Fe2RhAu (space group P4/mmm) was studied in vdW-DF2, where its density of states within about 0.4 eV of the Fermi level equals 0.913 states/eV per atom, its spin polarisation near the Fermi level equals -35.15 % and its largest spin moment on one atom equals 2.792 μB.
A neutral Y vacancy in Y3NiIn3Si2 (space group P31m) (27-atom cell) was studied in LDA, where its density of states within about 0.4 eV of the Fermi level equals 0.448 states/eV per atom.
Within vdW-DF-C09, NbSe2 (niobium diselenide) (space group P6_3/mmc) is found to have a density of states within about 0.4 eV of the Fermi level of 0.621 states/eV per atom.
Sn substituting for Sc in BaScO3 (space group Pm-3m) (1 in 8) was studied in AM05, where its density of states within about 0.4 eV of the Fermi level equals 0.919 states/eV per atom.
A chlorine-on-oxygen substitution (Cl_O) in Zr3HfO (space group R-3m) (substitution level 1/7) was studied in PBEsol, where its density of states within about 0.4 eV of the Fermi level equals 0.819 states/eV per atom.
In2BNP2 (space group P3m1) was studied in LDA, where its density of states within about 0.4 eV of the Fermi level equals 0.106 states/eV per atom.
Within BEEF-vdW, an arsenic-on-germanium substitution (As_Ge) (7-fold site) in Pt3Ge2 (space group Cmcm) (substitution level 1/12) is found to have a density of states within about 0.4 eV of the Fermi level of 0.391 states/eV per atom.
A neutral Ir vacancy in IrBiO4 (space group P-1) (36-atom cell) was studied in HSE06, where its density of states within about 0.4 eV of the Fermi level equals 0.248 states/eV per atom.